Calculated properties

Sn (space group Ia-3)
functional: r²SCAN
lowest zone-centre optic mode frequency (negative when imaginary): 41.86 cm^-1

chromium niobium carbide (CrNbC2) (space group R-3m, #166)
functional: revPBE
remark: doubtful: it includes the strain energy of another functional's geometry
formation energy from the elements: -0.21 eV/atom